Simulation summary

BeSi2O5 [Pnma] by hybrid DFT (HSE06) → calculated minimum vertical gap between the valence and conduction bands 6.77 eV
NiIrSi(311) surface [F-43m], spin-restricted by DFT (r2SCAN) → surface formation energy 2.4 J/m^2
CaIrGa<sub>4</sub> [Pmma] by anisotropic Eliashberg theory in r²SCAN → r2SCAN superconducting critical temperature from the anisotropic Eliashberg equations 0.2 K
CoAsTe [P213], (210) surface, no spin by DFT (r2SCAN) → surface formation energy 1.1 J/m^2
t-lithium iron(III) oxide [Pna2<sub>1</sub>] by r²SCAN+U → frequency of the softest optical mode at the Brillouin-zone center 131 1/cm
Tl5TiF9 [Pmc21] by DFT (r2SCAN) → maximum electromechanical coupling coefficient k_t² 0.6 %, maximum longitudinal piezoelectric coefficient d<sub>33</sub> 7.0 pC/N, largest e<sub>33</sub> over all crystal orientations 0.23 C/m2, highest e<sub>31</sub>,f of a substrate-clamped film 0.39 C/m2, g<sub>33</sub>,max 36.5 mV m/N, maximum energy harvesting figure of merit e<sub>31</sub>,f²/ε 0.8 GPa
Ag2TiS3 [P31m] by DFT (r2SCAN) → ion-clamped dielectric constant (r²SCAN) 13.24
beta-zirconium diiodide, temperature: 900, bands: hse06, carriers: holes, doping: 19 by AMSET without the carriers' screening of phonons (r²SCAN's bands fitted to HSE06's, with spin-orbit coupling) → p-type Seebeck coefficient S (10¹⁹ cm⁻³, 900 K, AMSET) 210 uV/K, p-type PF_max (AMSET, 900 K) 13.4 μW/(cm K²), doping-optimised p-type AMSET power factor along the most favourable axis at 900 K 33.8 μW/(cm K²), ratio of the maximum p-type power factor along the best axis to the worst-axis power factor at the same carrier concentration (AMSET, 900 K) 14.7, peak p-type ZT at 900 K with an assumed lattice thermal conductivity 0.93
MgHfTiZnAl4 [Pmm2] by DFT (r2SCAN) → energy relative to competing phases 49 meV per atom, electronic DOS g(E<sub>F</sub>) 0.29 per eV per atom
Hf<sub>5</sub>BN<sub>4</sub>(001) surface [I4/m] by DFT (r2SCAN) → vacuum work function 2.6 eV
Mg<sub>4</sub>CdS<sub>5</sub> [R-3m] by Slack's formula on r²SCAN's elastic constants → phonon thermal conductivity at T = 300 K (Slack model) 13.1 W m-1 K-1
TlAlO<sub>2</sub> [R32] by hybrid DFT (HSE06) → calculated VBM–CBM gap 3.3 eV
BiCu2O4 [Imma] by r²SCAN+U (remark: the magnetic order is undecided) → maximum on-site magnetic moment 0.67 Bohr magnetons, magnetisation μ<sub>0M</sub> 0.13 T, unsigned degree of spin polarisation at E<sub>F</sub> 74 %, min(E<sub>non</sub>-FM) − E<sub>FM</sub> 1 meV per magnetic atom
SrZn<sub>2</sub>As<sub>2</sub> [P-3m1], temperature: 600, bands: hse06, carriers: electrons, doping: 19 by perturbation theory (r²SCAN) → high-frequency dielectric constant used as input to AMSET 10.8
MnFe2 [Fd-3m], j: 0.6, double counting: fixed, bands: r2scan, kelvin: 600 by r²SCAN+DMFT at 600 K with J = 0.6 eV and a fixed double counting → resistivity change with the assumed scattering rate scaled by 0.1 9 %, DMFT-calculated S²/ρ in the PM phase at 600 K 1.6 μW/(cm K²), paramagnetic DMFT electronic thermal conductivity at 600 K 17.3 W m-1 K-1
KHf<sub>2</sub>Ni<sub>2</sub>Bi<sub>2</sub>Sb [P3m1] by DFT (r2SCAN) → total magnetic moment per atom 0.0 μB per atom
K<sub>2</sub>LiVSi<sub>2</sub>(001) surface [P-4m2] by DFT (r2SCAN) → vacuum work function 1.2 eV
IrSbTe [P213] by r²SCAN with the gap of HSE06, with independent particles → film extinction coefficient at 365 nm 2.82, n (film, λ = 365 nm) 4.28
InS [P31m] by DFT (r2SCAN) → shear modulus μ 15 GPa, elastic modulus 40 GPa
Na<sub>2</sub>SbBr<sub>5</sub>(001) surface [P-1] by r²SCAN+rVV10 → surface formation energy 0.1 J/m^2
Sc<sub>2</sub>CuN [P4/mmm], spin-orbit: if heavy by DFT (r2SCAN) → phonon contribution to the resistivity at T = 300 K along the best-conducting axis 17.69 μΩ cm, electrical resistivity anisotropy ratio (max/min) 66.08, ρ<sub>ph</sub>(77 K) from Ziman's formula (r2SCAN, with any SOC correction) 2.20 μΩ cm, relative increase in electron-phonon resistivity with temperature at 300 K in r²SCAN (spin-orbit correction included, if any) 0.431 % per K, τ<sub>Drude</sub> (300 K, r2SCAN, SOC-corrected where applicable) 16.5 fs, unscreened free-carrier plasma energy (r2SCAN meta-GGA, any SOC correction included) 3.36 eV
kyanite (Al<sub>2</sub>SiO<sub>5</sub>) by r²SCAN, of the electrons alone, at long wavelengths → double refraction 0.014, refractive index 1.710 [experiment: size of the birefringence 0.016 (kyanite, single crystal, at 589 nm), refractive index 1.72 (kyanite, natural mineral)]
Ti<sub>4</sub>NbN<sub>4</sub> [I4/m] by DFT (r2SCAN) → r2SCAN square-wire resistivity ρ (w = 8 nm, T = 300 K) 44.9 μΩ cm
AlSbTe(001) surface [Pnma] by r²SCAN+rVV10 → surface formation energy 0.4 J/m^2